AsPdRh, thin film exposing the (100) face, thickness t ≈ 8 Å (ordered-cell indices), Co substitution at the outermost Rh sites by DFT-PBEsol => work function 4.69 eV
Sb5Sc4Ti, thin film exposing the (001) face, film thickness ~14 Å, {100}-oriented with respect to the parent cubic axes, Zr in place of the outermost Sc by v2-sregTM => work function 3.93 eV
V2NAs (P63/mmc), (11-20) surface, 7.6 Å film by DFT (LDA) => work function 4.85 eV
Au2CaIn2 (I4/mmm), (100)-oriented surface, 8.6 Å thick layer by HISS => work function 3.96 eV
Sc6Te2Zn (P-62m), (10-10)-oriented surface, 20.0 Å thick layer by DFT (r2SCAN) => work function 3.46 eV
PuCl3 (P63/m), (0001) surface, 8.3 Å film by MS0 (remark: doubtful) => work function 5.27 eV
CaLa2Te3 (P-3m1), (10-10)-oriented surface, 3.9 Å thick layer by DFT-PBEsol => work function 3.77 eV
Al4CuIr5 (P4/mmm), (110)-oriented surface, 4.2 Å thick layer by r2SCAN+rVV10 => work function 5.07 eV
Co2N2Sr (I4/mcm), (101)-oriented surface, 12.1 Å thick layer by DFT-PBEsol => work function 3.77 eV
AgNi2Sn (Ama2), (100)-oriented surface, 6.6 Å thick layer by DFT (LDA) => work function 4.90 eV
Ag2Au8Sc, thin film exposing the (100) face, thickness t ≈ 14 Å (ordered-cell indices), Cu substitution at the outermost Ag sites by hybrid DFT (HSE06) => work function 4.50 eV
As3Y2Zr (I4/mmm), (110)-oriented surface, 11.3 Å thick layer by DFT-PBEsol => work function 3.67 eV
Ir3V2Zn (P4/mmm), (110)-oriented surface, 7.9 Å thick layer by DFT-PBEsol => work function 4.97 eV
Cu4MnS5 (I-4), (100)-oriented surface, 16.2 Å thick layer by vdW-DF2 => work function 5.71 eV
COTi4 (I4_1md), (110)-oriented surface, 9.9 Å thick layer by hybrid DFT (HSE06) => work function 3.35 eV
Au4MgYZn2 (R-3m), (11-20)-oriented surface, 4.5 Å thick layer by hybrid DFT (HSE06) => work function 4.01 eV
NbNiO4 (C2/m), (001)-oriented surface, 6.1 Å thick layer by DFT-PBEsol => work function 6.29 eV
AgCo4Se8 (F-43m), (001)-oriented surface, 5.0 Å thick layer by HSE12 (remark: doubtful: the cells may be in different spin or electronic states, so their differences needn't come from the stated change) => work function 5.46 eV
FeO6Pd2 (P-31m), atomically thin sheet, 2-layer stack by PBEsol+SOC (remark: doubtful) => work function 6.99 eV
Hf2Te6Ti, neutral Hf monovacancy in a sheet, 27 atoms/cell by BLYP => work function 4.98 eV
Ga3SSeTe, Cd dopant on a Ga site (next to 1 Ga and 3 Se) in a sheet, 1 in every 18 substituted by OFR2 (remark: doubtful) => work function 5.27 eV
Mo2NbS10Ti2 (Cm), atomically thin sheet, 1L by HSE03 => work function 6.17 eV
CoTeI (Pmmn), sheet, 3 layers by GAM => work function 5.05 eV
O2Ta (I4_1/a), (110)-oriented surface, 3.4 Å thick layer by hybrid DFT (HSE06) => work function 5.39 eV